Computed values

PBEsol predicts that ordered Ga<sub>0.25</sub>Al<sub>0.75</sub>As (Amm2, No. 38) ((100) plane strained biaxially by +2.4%, remaining dimensions unchanged) (remark: doubtful) has a strain energy E<sub>s</sub> of 13.35 meV/atom. optB88-vdW gives Co<sub>4</sub>NiSi<sub>10</sub> (C2/m, No. 12) (uniaxial [010] strain of -3.6%, laterally clamped) a theoretical band gap E<sub>g</sub> of 0.00 eV. PBE predicts that KMgAs (P4/nmm) (-3% biaxial strain in the (100) plane) (remark: without LO-TO splitting) has a top zone-centre optical mode of 298 cm^-1. SevenNet-l3i5 (machine-learned potential) gives RuCoNi<sub>2</sub> (Cc, No. 9) (+1.2% axial strain in the [100] direction) a strain energy E<sub>s</sub> of 1.174 meV/atom and a σ (uniaxial, tension positive) of 2.653 GPa. vdW-DF-cx gives RuBi<sub>2</sub>FeO<sub>6</sub> (C2/m, No. 12) a density of electronic states g(E) within roughly 0.2 eV on either side of the Fermi level of 0.662 states/eV per atom, an electron spin polarization in an energy window around E<sub>F</sub> of -30.45 % and a largest atomic spin magnetic moment of 3.033 Bohr magnetons. PBE predicts that TiV<sub>2</sub>Co<sub>9</sub> (R3m, No. 160) has a largest atomic spin magnetic moment of 0.000 Bohr magnetons. MACE-MPA-0 (machine-learned potential) predicts that FeSi-type RuSi (P2<sub>1</sub>3, No. 198) has a VRH shear modulus G of 115.6 GPa, a Hill Young's modulus E<sub>H</sub> of 289.6 GPa, a C<sub>11</sub> of 300.3 GPa, a C<sub>12</sub> of 142.5 GPa and a C<sub>44</sub> of 149.3 GPa. optB86b-vdW predicts that CoCuSn<sub>8</sub> (C222, No. 21) (same cell size and shape as CoAuSn<sub>8</sub>) has a density of electronic states g(E) within roughly 0.2 eV on either side of the Fermi level of 0.477 states/eV per atom. optB86b-vdW predicts that TiWSi<sub>4</sub> (F222, No. 22) has a ΔE<sub>f</sub> of -0.42 eV per atom. r2SCAN predicts that BaCaTi<sub>2</sub>O<sub>6</sub> (Cm, No. 8) has a ΔE<sub>f</sub> of -3.44 eV per atom. PBEsol gives HfVN<sub>2</sub> (Imm2, No. 44) a ΔE<sub>f</sub> of -1.37 eV per atom. PBEsol predicts that SrPbS<sub>2</sub> (R-3m, No. 166) has a cell volume per atom of 26.4 Å³ per atom. PET-OMat-S (machine-learned potential) predicts that CuCoAl<sub>2</sub> (P4/mmm, No. 123) has a VRH shear modulus G of 62.89 GPa, a Hill Young's modulus E<sub>H</sub> of 164.6 GPa, a C<sub>11</sub> of 265.0 GPa, a C<sub>12</sub> of 46.76 GPa, a C<sub>13</sub> of 122.5 GPa and a C<sub>33</sub> of 180.4 GPa. SevenNet-0 (machine-learned potential) gives Hf<sub>8</sub>C<sub>3</sub>N<sub>3</sub> (Cm, No. 8) (ordered Cm structure with 67% unlike-atom pairs) a wavenumber of the lowest-lying optical phonon at the Brillouin zone centre (negative if imaginary) of 72.58 cm^-1. PBEsol predicts that LaYS<sub>3</sub> (P3m1, No. 156) has a length of lattice vector a of 4.490 Å, a c of 6.878 Å, a calculated density of 4.481 g/cc, an average nearest-neighbor distance of 2.761 Å, a min. Y–1NN distance of 2.663 Å and a first-shell Y bond distance (max.) of 2.673 Å. rev-vdW-DF2 predicts that CdSiAsBr (P3m1, No. 156) has a cell volume per atom of 27.6 Å³ per atom. PBE predicts that a sheet of MnCl2 has a CBM depth below vacuum of 4.56 eV. PET-OMAD-S (machine-learned potential) gives HfTaC<sub>2</sub> (P4/mmm, No. 123) a C<sub>44</sub> of 128.0 GPa. MACE-MPA-0+D3(BJ) (machine-learned potential) predicts that a two-dimensional (2D) nanosheet of BiSbTe<sub>3</sub> (biaxial strain ε<sub>∥</sub> = -1%) has a wavenumber of the lowest-lying optical phonon at the Brillouin zone centre (negative if imaginary) of 43.76 cm^-1. MACE-MPA-0 (machine-learned potential) gives In<sub>3</sub>Al<sub>3</sub>N<sub>2</sub>As<sub>4</sub> (P3m1, No. 156) a cell volume per atom of 21.5 Å³ per atom. PBE gives PdInSn (P3m1, No. 156) a calculated density of 8.521 g/cc, an average nearest-neighbor distance of 2.775 Å, a length of lattice vector a of 3.422 Å, a c of 6.531 Å and a mean distance between the palladium site and the 6 closest atoms of 2.783 Å. LDA predicts that BiSbSe<sub>2</sub>Te (P2/m, No. 10) has a theoretical band gap E<sub>g</sub> of 0.22 eV. In experiments on BiSbSe2Te (phase not stated), the band gap is 0.3 eV (single crystal, approximate, bulk gap of topological insulator). PET-OMat-S (machine-learned potential) predicts that Al<sub>4</sub>B<sub>4</sub>Sb<sub>5</sub>As<sub>3</sub> (P3m1, No. 156) has a cell volume per atom of 21.8 Å³ per atom. r2SCAN+D3(BJ) predicts that CdZnCl<sub>2</sub>Br<sub>2</sub> (Cm, No. 8) (+2% (100) biaxial strain) has a strain energy E<sub>s</sub> of 4.539 meV/atom and an average in-plane stress (tensile positive) of 1.567 GPa. PET-OMat-S (machine-learned potential) gives monoclinic AlInGa2Zn2O8 (Pm) (-1% uniaxial strain parallel to [100]) a cell volume per atom of 11.3 Å³ per atom. PBE0@PBE predicts that alpha-cristobalite SiO<sub>2</sub> (-2% axial strain in the [110] direction) has a theoretical band gap E<sub>g</sub> of 8.06 eV. As measured, unstrained SiO2 (phase not stated) has a band gap of 9.0 eV (indirect). r2SCAN gives HgSTe<sub>4</sub> (Pmmn, No. 59) (at p = 3 GPa) a calculated density of 7.445 g/cc, an average nearest-neighbor distance of 2.777 Å, a min. Hg–1NN distance of 2.904 Å, a first-shell Hg bond distance (max.) of 3.093 Å and a volume change of -16.49 %. LDA gives Re<sub>2</sub>Si (P6<sub>3</sub>/mmc, No. 194) (same cell size and shape as Fe<sub>2</sub>Si) a density of electronic states g(E) within roughly 0.2 eV on either side of the Fermi level of 0.851 states/eV per atom. PET-OMat-S (machine-learned potential) predicts that ZrPbH<sub>3</sub> (Cmcm, No. 63) has a ΔE<sub>f</sub> of -0.11 eV per atom. PBE+U predicts that EuRh6GeSi3 (P-6m2) has a largest atomic spin magnetic moment of 6.670 Bohr magnetons. optB88-vdW predicts that ordered W<sub>0.5</sub>Mo<sub>0.5</sub>Te<sub>2</sub> (P-6m2, No. 187) (+1% (0001) biaxial strain) has a directionally averaged hole effective mass (harmonic mean) of 1.219 m0, a strain energy E<sub>s</sub> of 2.435 meV/atom and an average in-plane stress (tensile positive) of 1.405 GPa. PBE predicts that InCu<sub>7</sub>O<sub>4</sub> (P2/m, No. 10) has a cell volume per atom of 14.8 Å³ per atom.